First-principles data

At the LDA level, a (001)-oriented surface of MgY$_{4}$Te$_{5}$ (magnesium yttrium telluride) (I4/m, tetragonal) (9.1 Å thin film) shows a density of electronic states g(E) within roughly 0.2 eV on either side of the Fermi level of 0.611 states/eV per atom. At the PBEsol level, a neutral nickel vacancy defect in Sc-Ir-Ni compound Sc$_{2}$IrNi$_{3}$ (R$\bar{3}$m, rhombohedral) (24 atoms per supercell, pure elements as reference) shows a formation enthalpy of 2.14 eV. According to rev-vdW-DF2, a (110)-oriented surface of Ba-Ca-Ag compound Ba$_{2}$Ca$_{3}$Ag$_{2}$ (C2/m, monoclinic) (4.2 Å thin film) has a WF of 2.59 eV. According to r²SCAN+rVV10, a chlorine-on-fluorine substitution (3-fold site) in NiF$_{4}$ (nickel fluoride) (P$\bar{1}$, triclinic) (1 of 28 replaced) has a total spin magnetic moment of the cell of 14 μ_B and a largest atomic spin magnetic moment of 1.750 μ_B. According to HISS, As substituting for S in Y2S2Se (Immm) (1 in 14) has a computed HOMO-LUMO gap of 1.374 eV, a total spin magnetic moment of the cell of 1 μ_B and a largest atomic spin magnetic moment of 0.525 μ_B. According to PBEsol, a neutral calcium vacancy defect in Ca-Rh-In compound Ca$_{2}$RhIn$_{3}$ (P6$_{3}$/mmc, hexagonal) (36 atoms per supercell, pure elements as reference) has a formation enthalpy of 2.23 eV. According to PBEsol, a neutral magnesium-on-hafnium antisite defect (site 1 of 2) in MgHf$_{4}$S$_{8}$ (magnesium hafnium sulfide) (C2/m, monoclinic) (supercell size: 26 atoms) has a density of electronic states g(E) within roughly 0.4 eV on either side of the Fermi level of 0.262 states/eV per atom. According to r²SCAN-L, HfTa$_{2}$SnSe$_{8}$ (hafnium tantalum tin selenide) (P2/m, monoclinic) has a density of electronic states g(E) within roughly 0.4 eV on either side of the Fermi level of 0.230 states/eV per atom. According to MACE-MPA-0 (machine-learned potential), a (100)-oriented surface of Ag$_{2}$AuVS$_{4}$ (silver gold vanadium sulfide) (I$\bar{4}$2m, tetragonal) (8.3 Å thin film) has a surface energy per unit area of 0.14 J/m². At the r2SCAN level, a cadmium-on-tin substitution in alpha-PbO2-type SnO$_{2}$ (Pbcn, orthorhombic) (1 of 8 replaced) shows a substitutional energy of 5.81 eV. At the DD-r²SCANH level, Na3TlI4 (Cmmm) shows a computed largest E$_{g}$ near the Fermi energy of 4.838 eV and a computed HOMO-LUMO gap of 4.838 eV. According to r²SCAN+SOC, N substituting for O (next to 1 As and 3 H) in NaH4AsO5 (P21/m) (5% N) has a total spin magnetic moment of the cell of 0.962 μ_B and a magnitude of the largest atomic orbital magnetic moment of 0.001 μ_B.